| Formula | Space group | Case | Theory | Remark | Result |
|---|---|---|---|---|---|
| Cu2O(100) with 5.6 bridging OH per nm² (a model of copper's native oxide) | - | reaction C4H9S* + H2O → BuSH + OH* at a full inhibitor layer of butanethiol (bound by BuSH + OH* → C4H9S* + H2O; 5.6 per nm²), 1.43 nm² cell, gas at 10 Pa | transition-state theory on HSE06-D3(BJ)//r2SCAN+rVV10 | r2SCAN+rVV10 missed its lab check on layers' densities and losses | Arrhenius activation energy for reaction from the adsorbed state (250 °C) 2.14 eV; common logarithm of the forward reaction rate coefficient (per second, from the adsorbed state) at 250 °C -10.9; log10 of the reactive sticking probability at 250 °C -23.8 |
| α-Al2O3 | R-3c | Si on O's site, charge +4, Si relaxed off the site, like an interstitial beside a vacancy, no free-carrier scattering, 1e20 defects/cm³, averaged over directions | HSE06 (partly with r2SCAN force constants) + T-matrix and Boltzmann transport | the same calculation in r2SCAN missed its lab check on dopants that give free carriers; the defect's scattering is probably a little low | κ_ph at T = 200 K 37.3 W m-1 K-1; κ_ph at T = 400 K 18.5 W m-1 K-1; κ_ph at T = 600 K 13.2 W m-1 K-1 |
| WO2I2* → WOI2* + O* on W(110) | - | - | harmonic transition-state theory on RPBE//rev-vdW-DF2 | - | log10 of the rate constant of the forward reaction in s⁻¹ at 200 °C 4.6; log10 of the rate constant of the forward reaction in s⁻¹ at 300 °C 6.1; log10 of the rate constant of the forward reaction in s⁻¹ at 400 °C 7.2; log10 of the reverse reaction rate per site in s⁻¹ at unit coverages and 300 °C 3.1; log10 of the reactive sticking coefficient at 300 °C 0.0 |
| reaction IrOBr4(g) + e⁻ → IrBr4⁺(g) + O(g) + 2e⁻ | - | - | ωB97M-V//ωB97X-D3(BJ) | not checked against measurements | thermochemical reaction threshold ΔE(0 K) 11.78 eV |
| monoclinic HfO2 | P21/c | N on O's site next to interstitial H, charge +1, spin 1/2, on the O site with 3 Hf at a mean 2.08 Å, about C1 symmetry, nucleus: O with 3 Hf at 2.05 to 2.16 Å, 2.5 Å from the atom with the most spin | r2SCAN on HSE06 geometries | this charge is never the stable one | spin density integrated over the atom's Voronoi cell 0.111 electrons |
| adsorbed Mo(NH2)(CO) on β-phase Mo2N(001) with a mixed Mo–N termination | - | - | optB88-vdW//rev-vdW-DF2 | the same calculation in rev-vdW-DF2 missed its lab check | formation energy referenced to solid Mo and gas-phase CH4, H2O, NH3 and H2 0.70 eV |
| low-density non-crystalline InGaZnO4 (mass density 4.75 g/cm³) | - | O atom (bonded to 1 In and 2 Zn; 2.62 Å from the defect) at interstitial H (charge -1; as a hydroxyl; nearest metals Ga at 2.5 Å, Zn at 2.5 Å, Ga at 2.9 Å, Zn at 2.9 Å and Zn at 3.2 Å) | HSE06 on r2SCAN geometries | such values missed their lab check; a learned potential made the glass; metals trap two of the electrons, and in HSE06 such forms are almost never as stable as charge +1; includes a lasting rearrangement of the glass | oxygen-17 quadrupolar coupling C_Q -4.43 MHz |
| dissociative electron ionisation of isolated V(SiH3)Cl3 to V(SiH3)Cl2⁺ + Cl + 2e⁻ (cation rearranged) | - | - | B2GP-PLYP-D3(BJ)//ωB97X-D3(BJ) | not checked against measurements; spin-contaminated | thermochemical reaction threshold ΔE(0 K) 10.61 eV |
| amorphous InZnO_x (In/Zn = 1/3) | - | H atom (neighbours Zn at 1.69 Å (which has 3 O), In at 1.87 Å (5 O); nearest O at 2.41 and 2.51 Å) at interstitial H (charge -1; as H on metal; nearest metals Zn at 1.7 Å, In at 1.9 Å, Zn at 2.6 Å, Zn at 2.8 Å and Zn at 3.2 Å) | HSE06 on r2SCAN geometries | such values missed their lab check, which had only other elements; a learned potential made the glass; usually not the lowest form at this charge | NQCC C_Q for ²H 0.062 MHz; electric-field-gradient (EFG) asymmetry η 0.38 |
| argutite (GeO2) | - | germanium–oxygen divacancy, charge -1, spin 1/2, about Cs symmetry | PBEsol on HSE06 geometries | - | combined contribution of all germanium atoms to the net spin magnetisation -0.02 electrons; combined contribution of all oxygen atoms to the net spin magnetisation 1.02 electrons |
| β-Si3N4 | - | Gd atom occupying a Si lattice site | DD-RSH-CAM | this method missed its lab check on levels | E_ZPL (electron capture, initial charge 0) 5.14 eV; Franck-Condon shift d_FC for capture of an electron by a center of charge 0 1.93 eV; emission peak energy for radiative electron capture in charge state 0 3.21 eV; emission linewidth at room temperature for electron capture by the 0 charge state 0.92 eV |
| CH3OH(ads) → CH3O(ads) + H(ads) on Rh(111) at a CO precoverage of 9.9 nm⁻² | - | 1.01 nm² cell | RPBE//rev-vdW-DF2 | not checked against measurements | energy change of the surface reaction, each species adsorbed on its own 0.61 eV |
| c-Si | - | interstitial Fe, charge 0, spin 1, about Td symmetry, nucleus: Si with 4 Si at 2.36 Å, 5.94 Å from the atom with the most spin, mean of 12 alike | r2SCAN on HSE06 geometries | - | spin density integrated over the atom's Voronoi cell 0.001 electrons |
| lone Co adatom on an Ni-doped Co(0001) surface (1/4 of top-layer sites substituted) | - | - | transition-state theory on r2SCAN+rVV10 with RPBE's prefactor | not checked against measurements; the added element's arrangement is assumed | surface-diffusion hop rate per path, lowest-barrier direction, 25 °C 6.6e+09 s⁻¹; surface-diffusion hop rate per path, lowest-barrier direction, 100 °C 2.2e+10 s⁻¹; surface-diffusion hop rate per path, lowest-barrier direction, 250 °C 8.4e+10 s⁻¹ |
| gas-phase reaction Zr(OMe)3(SH) → Zr(OMe)3 + SH | - | - | a collision-limit estimate on ωB97M(2)//PBE0-D3(BJ) | not checked against measurements | upper-limit estimate of log10(k_∞ / s⁻¹) at T = 200 °C -23.8; upper-limit estimate of log10(k_∞ / s⁻¹) at T = 300 °C -16.5; upper-limit estimate of log10(k_∞ / s⁻¹) at T = 400 °C -11.3 |
| Ru | #194 | free-standing 0.86 nm diameter [10-10] nanowire, 20 atoms per repeat, 300 K, current along the wire | r²SCAN | not checked against measurements; magnetic here, unlike the bulk, perhaps spuriously; functionals differ widely on its moments; a lower magnetic state may have been missed | ballistic-limit conductance (chemical potential shift Δμ = -0.2 eV) 6.01 G₀; ballistic-limit conductance (chemical potential shift Δμ = -0.1 eV) 5.98 G₀; ballistic-limit conductance (chemical potential shift Δμ = +0.1 eV) 5.22 G₀; ballistic-limit conductance (chemical potential shift Δμ = +0.2 eV) 5.34 G₀ |